Calculated properties

At the r2SCAN level, monoclinic Ti4Cr2Ge3C3 (space group C2/c, no. 15) shows a V/N of 12.7 Å^3/atom.

At the r2SCAN+rVV10 level, rhombohedral Cs2Rb2CdSb2 (space group R-3m, no. 166) shows a mean net atomic charge of Cs from Bader analysis of 0.69 e, a mean net atomic charge of Rb from Bader analysis of 0.74 e, a mean net atomic charge of Cd from Bader analysis of -0.19 e and a mean net atomic charge of Sb from Bader analysis of -1.34 e.

At the r2SCAN level, LaIr2P2 (space group P4/nmm) shows an imaginary part of the dielectric constant due to interband transitions at 3 eV of 12 and an imaginary part of the dielectric constant due to interband transitions at 5 eV of 9.9.

At the r2SCAN level, monoclinic CeTh5N6 (space group C2/m, no. 12) shows a V/N of 17.2 Å^3/atom.

At the r2SCAN level, Sr2CaPaO6 (space group P21/c) shows a Fermi-level DOS including spin-orbit effects of 0.47 per eV per atom.

According to r2SCAN, La4CeTh3N8 (space group R-3m) has a N 2p PDOS per atom integrated over occupied states of 3.9 and an occupied N 2p band centre relative to EF of -2.94 eV.

According to HSE06, CuZr2Te4 (space group Fd-3m) has a computed electronic band gap of 0.00 eV.

At the r2SCAN+rVV10 level, Rb2Li2CeSe4 (space group C2/m) shows an E_f of -1.64 eV per atom.

At the r2SCAN level, tetragonal Sc3Ni2Ru (space group P4/mmm, no. 123) shows a mean net atomic charge of Sc from Bader analysis of 1.48 e, a mean net atomic charge of Ni from Bader analysis of -1.39 e and a mean net atomic charge of Ru from Bader analysis of -1.66 e.

According to r2SCAN+rVV10, C12H10N2S2 (space group P21) has an average electron effective mass of 12.00 m_e.

At the r2SCAN level, tetragonal NiCu2Al3 (space group P4/mmm, no. 123) shows a bulk modulus of 150 GPa.

At the r2SCAN level, orthorhombic PdTeSe (space group Pmn21, no. 31) shows a bulk modulus of 76 GPa.

According to r2SCAN, Cs2PdIrO6 (space group P-3m1) has an electric field gradient Vzz at Cs of 5.97 ×10²¹ V/m², an asymmetry parameter of the electric field gradient at Cs of 0.02, a modulus of the cesium nuclear quadrupole coupling e²Qq/h of 0.495 MHz, a highest pure quadrupole resonance frequency of cesium of 0.106 MHz, an electric field gradient Vzz at O of -9.84 ×10²¹ V/m² and an asymmetry parameter of the electric field gradient at O of 0.67.

At the r2SCAN+rVV10 level, rhombohedral Cs4AgSb2Cl12 (space group R-3m, no. 166) shows a bare conduction-electron plasma energy Ep of 1.10 eV, a minimum principal-axis bare plasma energy ħω_p,min of 0.60 eV, an energy of the lowest-lying plasmon of 1.01 eV, an energy width of the transparent range above the plasmon of 2.13 eV, a fraction of incident sunlight absorbed by an opaque specimen of 86 % and a T_vis of a 10 nm film of 97 %.

According to r2SCAN, tetragonal Zr2RuPtSb2 (space group I-42d, no. 122) has a closest Ru–Sb contact distance of 2.71 Å, a closest Zr–Ru contact distance of 2.73 Å and a closest Zr–Pt contact distance of 2.76 Å.

According to r2SCAN, trigonal Cs2NaFeH6 (space group P-3m1, no. 164) has a Cs 5p PDOS per atom integrated over occupied states of 6.0, a VBM-referenced center of mass of the occupied Cs 5p partial DOS of -9.41 eV, a Fe 3d PDOS per atom integrated over occupied states of 6.8, a VBM-referenced center of mass of the occupied Fe 3d partial DOS of -1.55 eV, a H 1s PDOS per atom integrated over occupied states of 1.4 and a VBM-referenced center of mass of the occupied H 1s partial DOS of -3.11 eV.